Computed values

| crystal | space group | case | method | remark | result | lab value |
|---|---|---|---|---|---|---|
| Mn2Sb (dimanganese antimonide) | P4/nmm, tetragonal | (100)-oriented surface, 3.9 Å thick film | DFT (PBEsol) | not the ground state | surface energy 1.28 J/m2 | - |
| LiSn2As2 | - | (11-20) film, about 8 Å thick, with Zn for the outermost Sn | DFT (PBEsol) | - | calculated smallest direct gap 0.328 eV | - |
| 2H-tin disulfide | - | ultrathin sheet, 3-layer stack | B3LYP | - | calculated band gap 2.65 eV | SnS2 (P-3m1): band gap = 2.27 eV (monolayer) |
| Be4PdZn | F-43m | Al substituting for Zn, 1 in 4 | vdW-DF-C09 | doubtful: it includes the strain energy of another functional's geometry | substitution energy -0.28 eV | - |